Computed values

ZrTa₂Ir₂Ga₂ (space group R-3m) by r2SCAN meta-GGA → CIE 1976 lightness 74, a* value 0.00, CIELAB yellow-blue coordinate b* -4, CIELAB chroma C* 4
HgInVI₆ (space group P312) by r2SCAN+U+rVV10 → average volume per atom 36.5 A^3/atom
Ba3HoInS6 (space group R-3c) by HSE06 hybrid DFT (remark: 4f levels left out) → theoretical Eg 3.48 eV
Rb₃(CO₃)F (space group R-3c) by GW (G0W0 from r2SCAN) → theoretical Eg 7.08 eV
TbInSnCl₆ (space group P312) by r2SCAN+rVV10 → average volume per atom 31.8 A^3/atom
Rb₂Ni(H₂P₂O₇)₂·2H₂O (space group P-1) by r2SCAN+U → elastic stiffness constant C24 2.4 GPa, elastic stiffness constant C25 4.0 GPa, elastic stiffness constant C26 -4.2 GPa, elastic stiffness constant C34 4.1 GPa, elastic stiffness constant C35 5.2 GPa, elastic stiffness constant C36 2.0 GPa
Fe₇SnN₂ (space group P4/mmm) by r2SCAN meta-GGA → Re(ε) at 633 nm 2.3, imaginary part of the dielectric function at 633 nm 23
Ni₂Pd₃Pt₃ (space group Pmmm) by r2SCAN meta-GGA → Ni–Pt nearest-neighbor distance 2.71 Å, first-neighbor distance r(Pd–Pd) 2.71 Å, Pd–Pt nearest-neighbor distance 2.71 Å
FeU₂Se₅ (space group C2/c) by r2SCAN meta-GGA → electron effective mass at 10° from the normal to the ab plane 6.6 m_e, effective mass of electrons at an angle of 10° to the crystallographic a axis 12 m_e, me* along b 23 m_e
Ba₂Au₇Bi (space group P-4m2) by r2SCAN meta-GGA → theoretical Eg 0.00 eV
CdC₂O₂N₂H₆I₂ (space group P-1) by HSE06 hybrid DFT → theoretical Eg (direct) 4.08 eV, theoretical band gap in the presence of spin-orbit coupling 3.92 eV, theoretical direct band gap with SOC 4.01 eV
La₁₂Ni₆Ga (space group Im-3) by r2SCAN meta-GGA → G-modulus 11.6 GPa, Young's modulus 31.7 GPa, Poisson's ratio ν 0.37, ρ_calc 6.62 g cm⁻³, modulus of hydrostatic compression 39.6 GPa, A^U 0.25
SrCuZrS₃ (space group Cmcm) by r2SCAN meta-GGA → formation energy from the elements -1.64 eV per atom
V₆O₁₃ (space group C2/m) by r2SCAN+U → DOS at the Fermi level 0.10 per eV per atom
Pd2CrSe6 (space group C2/m) by r2SCAN+rVV10 → DOS at the Fermi level 0.27 per eV per atom
YIr₃Zn₂ (space group P6/mmm) by r2SCAN meta-GGA → optical reflectivity R at 450 nm 56 %, optical reflectivity R at 550 nm 64 %, optical reflectivity R at 633 nm 68 %, optical reflectivity R at 650 nm 69 %